Computed values

When rhombohedral Pt3Pb2TeS (R3m, #160) (-1.5% axial strain along [0001] at fixed cross-section) is calculated with PBE, the calculated energy band gap is 0.00 eV.

When tetragonal HfTi2VO8 (P-4m2, #115) is calculated with LAK (remark: doubtful: it includes the strain energy of another functional's geometry), the heat of formation is -3.32 eV atom⁻¹.

We ran LDA on a 2D form of ordered Mo0.5W0.5Te2 and found that its calculated energy band gap is 1.21 eV.

We ran PBEsol on tetragonal ordered SrZr0.5Ti0.5O3 (P4/mmm, #123) (remark: doubtful: it includes the strain energy of another functional's geometry) and found that its heat of formation is -3.28 eV atom⁻¹.

We ran PBEsol+D3 on Hg5S3Se2 (R3m) and found that its V/N is 26.5 Å³/atom.

When MnNi3 (Pm-3m) (+1.6% biaxial strain in the (110) plane) is calculated with LDA (remark: doubtful), the D(EF) is 1.515 states/eV per atom.

We ran MACE-MPA-0 (machine-learned potential) on BaPbHf2O6 (I4mm) and found that its V/N is 14.8 Å³/atom.

When HfZrO4 (P-4m2) (+0.8% biaxial strain in the (001) plane) is calculated with PBE, the perpendicular strain ε⊥ along the (001) normal is -0.314 %.